First-principles data

r2SCAN+rVV10 predicts that Cd4TeSeS2 in I-4 has a volume of 28.0 Å³/atom.

r2SCAN predicts that the (001) silver tetrathiophosphate surface in I-42m (remark: may be polar) has a surface energy of 0.82 J/m2.

diffusion Monte Carlo on cohesion (with LDA's fixed nodes) gives CaPbTe2 in P4/mmm a cohesive energy by diffusion Monte Carlo of 3.64 eV per atom.

r2SCAN+U gives BiCu6O8Br in Fm-3m a density of 6.69 g/cm³ and an energy above competing phases of -47 meV/atom.

derived from diffusion Monte Carlo on cohesion (with LDA's fixed nodes) and from the RPA on formation and cohesion (on r2SCAN's orbitals) predicts that strontium orthoborate in R-3c has a shortfall of the RPA's cohesive energy of 0.25 eV per atom.

r2SCAN gives HfTiRu2 in Fm-3m a volume of 15.7 Å³/atom.

r2SCAN predicts that NbV2C in Cmcm has a density of 7.23 g/cm³, an energy above competing phases of 26 meV/atom and a states at Fermi level of 0.43 per eV per atom.

PET-OMAD, anharmonic (SCPH), static frequency at 300 K, on a structure that the potential relaxed and DFT didn't predicts that Ga2Al4O9 in C2/m (temperature: 300) has a static frequency of the lowest optical mode at Γ at 300 K by SCPH in a learned potential of 126 cm⁻¹.